With r²SCAN, we obtain for monoclinic La4SbN2 in P21/m a density of states within about 0.4 eV of the Fermi level of 0.588 states/eV per atom. Calculations on tetragonal Nb3B2 in P4/mbm with SCAN yield a computed band gap of 0.00 eV. Experimentally, Nb3B2 (P4/mbm) has a band gap of 0 eV (metallic, no gap). Calculations on a substitutional Bi impurity at the Se site (site 4 of 5) in a sheet of Ga6Se5S (1 in 15) with r²SCAN (remark: doubtful) yield a work function of 5.78 eV. Calculations on trigonal Nb4Mo5 in P-3m1 with r²SCAN yield a density of states within about 0.4 eV of the Fermi level of 0.547 states/eV per atom.